Simulation summary

| Compound | Case | Method | Remark | Isotropic ⁶⁹Ga hyperfine coupling [MHz] | Principal ⁶⁹Ga hyperfine value (smallest in size) [MHz] | Principal ⁶⁹Ga hyperfine value (middle in size) [MHz] | Principal ⁶⁹Ga hyperfine value (largest in size) [MHz] |
|---|---|---|---|---|---|---|---|
| a-InGaZnO4 | Ga atom (neighbours O at 1.80, 1.87, 1.87 and 1.89 Å; nearest metal Ga at 3.12 Å; 3.16 Å from the defect) at interstitial H (charge 0; as H on metal; nearest metals Zn at 1.9 Å, In at 2.7 Å, Ga at 2.9 Å, Ga at 3.2 Å and In at 3.2 Å) | r2SCAN | a learned potential made the glass; the structure isn't a minimum in HSE06; this method's Ga and In couplings were 30 to 70% too small in two measured radicals; the isotropic part lacks core polarization; this form is never the stable one in HSE06 | -19.5 | -18.2 | -19.8 | -20.5 |
| a-Ga2O3 | Ga atom (neighbours O at 1.87, 1.89, 1.92, 1.97 and 1.99 Å; nearest metal Ga at 2.90 Å; 4.7 Å from the defect) at an O vacancy (charge +1; the missing O was bonded to 3 Ga; nearest metals Ga at 1.7 Å, Ga at 2.1 Å, Ga at 2.4 Å, Ga at 3.2 Å and Ga at 3.4 Å) | LAK on r2SCAN geometries | not checked against measurements; a learned potential made the glass; the isotropic part lacks core polarization; this form is never the stable one in HSE06 | 144 | 140 | 140 | 153 |
| a-GaZnO (Ga:Zn = 5:1) | Ga atom (neighbours O at 1.83, 1.84 and 1.92 Å; H at 1.55 Å; nearest metal Ga at 3.03 Å; 1.55 Å from the defect) at an O vacancy holding one H (charge 0; as H on metal; the missing O was bonded to 3 Ga; nearest metals Ga at 1.9 Å, Ga at 1.9 Å, Ga at 2.0 Å, Ga at 3.6 Å and Zn at 3.7 Å) | HSE06 on r2SCAN geometries | not checked against measurements; a learned potential made the glass; this method's Ga and In couplings were 30 to 70% too small in two measured radicals; the isotropic part lacks core polarization; this form is never the stable one in HSE06 | 195 | 183 | 185 | 218 |